Calculated properties

r2SCAN+U predicts that Cs2MnO4 (space group Pnma) has a nearest-neighbour Mn–O distance of 1.64 Å and a nearest-neighbour Cs–O distance of 2.98 Å.

r²SCAN gives NaHoP2O7 (space group P21/c) a nearest-neighbour P–O distance of 1.50 Å, a nearest-neighbour Ho–O distance of 2.17 Å and a nearest-neighbour Na–O distance of 2.41 Å.

r²SCAN gives AuGdInLi (space group F-43m, #216) a nearest-neighbour Gd–Au distance of 2.98 Å, a nearest-neighbour Li–Gd distance of 2.98 Å and a nearest-neighbour Li–In distance of 2.98 Å.

r²SCAN predicts that Na3As (space group Fm-3m) has a nearest-neighbour Na–As distance of 3.06 Å and a shortest Na–Na bond length of 3.06 Å.

r2SCAN+rVV10 predicts that PaScTe4Tl2 (space group P2/m, #10) has a nearest-neighbour Sc–Te distance of 2.98 Å, a nearest-neighbour Pa–Te distance of 3.09 Å and a nearest-neighbour Tl–Te distance of 3.36 Å.

r2SCAN+rVV10 predicts that Tl3SmBi2S6 (space group C2/m) has a nearest-neighbour Sm–S distance of 2.81 Å, a nearest-neighbour Bi–S distance of 2.83 Å and a nearest-neighbour Tl–S distance of 3.19 Å.

r²SCAN gives CuPd4Zn5 (space group P4/mmm, #123) a nearest-neighbour Cu–Zn distance of 2.53 Å and a nearest-neighbour Pd–Zn distance of 2.63 Å.

r²SCAN gives CoFe9Mn3 (space group P1, #1) a shortest Fe–Fe bond length of 2.42 Å, a nearest-neighbour Fe–Co distance of 2.43 Å and a shortest Mn–Mn bond length of 2.51 Å.

r²SCAN gives TiW2 (space group P-3m1, #164) a shortest W–W bond length of 2.71 Å and a shortest Ti–Ti bond length of 2.74 Å.

r2SCAN+U gives Cu2FeO4 (space group Imma, #74) a nearest-neighbour Cu–O distance of 1.93 Å and a nearest-neighbour Fe–O distance of 2.00 Å.

r2SCAN+rVV10 predicts that Cl6CsRbSn (space group P312, #149) has a nearest-neighbour Sn–Cl distance of 2.45 Å, a nearest-neighbour Rb–Cl distance of 3.23 Å and a nearest-neighbour Cs–Cl distance of 3.44 Å.

r2SCAN+rVV10 gives Rb2NpPu2S6 (space group C2/m) a nearest-neighbour Np–S distance of 2.71 Å, a nearest-neighbour Pu–S distance of 2.79 Å and a nearest-neighbour Rb–S distance of 3.35 Å.

r2SCAN+rVV10 gives BiCd2CsKSb (space group P3m1, #156) a nearest-neighbour Cd–Sb distance of 2.83 Å, a nearest-neighbour Cd–Bi distance of 2.84 Å, a nearest-neighbour K–Cd distance of 3.68 Å and a nearest-neighbour Cs–Bi distance of 4.03 Å.

r2SCAN+rVV10 gives HfTe4V (space group C2/m, #12) a nearest-neighbour V–Te distance of 2.76 Å and a nearest-neighbour Hf–Te distance of 2.84 Å.

r²SCAN gives As2CoLaPd (space group P4/nmm, #129) a nearest-neighbour Co–As distance of 2.34 Å, a nearest-neighbour Pd–As distance of 2.61 Å and a nearest-neighbour La–As distance of 3.18 Å.

r²SCAN predicts that NbCrPt2 (space group P4/mmm) has a nearest-neighbour Nb–Cr distance of 2.76 Å and a shortest Pt–Pt bond length of 2.76 Å.

r²SCAN predicts that LaAg2Sn (space group P63/mmc) has a nearest-neighbour Ag–Sn distance of 2.92 Å and a nearest-neighbour La–Ag distance of 3.16 Å.

r2SCAN+rVV10 predicts that C14H13IN2O3 (space group P-1, #2) has a nearest-neighbour C–H distance of 1.08 Å, a nearest-neighbour O–N distance of 1.26 Å, a shortest N–N bond length of 1.28 Å, a nearest-neighbour C–O distance of 1.35 Å, a shortest C–C bond length of 1.38 Å and a nearest-neighbour C–N distance of 1.39 Å.

r2SCAN+rVV10 predicts that VO(PO4) (space group P4/nmm) has a nearest-neighbour P–O distance of 1.54 Å and a nearest-neighbour V–O distance of 1.57 Å.

r²SCAN predicts that LiPt2CdH (space group P4/mmm) has a nearest-neighbour Pt–H distance of 1.99 Å, a nearest-neighbour Li–H distance of 2.02 Å and a nearest-neighbour Li–Cd distance of 2.81 Å.

r²SCAN gives VRu4Ge3 (space group I4/mmm) a nearest-neighbour Ru–Ge distance of 2.57 Å and a nearest-neighbour V–Ru distance of 2.61 Å.

r²SCAN gives Fe8IrZr3 (space group R3m, #160) a shortest Fe–Fe bond length of 2.45 Å, a nearest-neighbour Zr–Fe distance of 2.80 Å and a nearest-neighbour Fe–Ir distance of 2.85 Å.

r²SCAN predicts that BRh3Sn (space group R-3m, #166) has a nearest-neighbour Rh–B distance of 2.13 Å and a nearest-neighbour Rh–Sn distance of 2.75 Å.

r²SCAN predicts that C2Nb4NiS4 (space group P2/m, #10) has a nearest-neighbour Nb–C distance of 2.19 Å and a nearest-neighbour Ni–S distance of 2.39 Å.